DFT results

| Crystal | Symmetry | Theory | Theoretical VBM–CBM gap [eV] |
|---|---|---|---|
| trigonal RbPbYCl6 | P-31c | DFT-HSE06 | 5.59 |
| monoclinic NiAuSe2 | P21/m | DFT-HSE06 | 0.00 |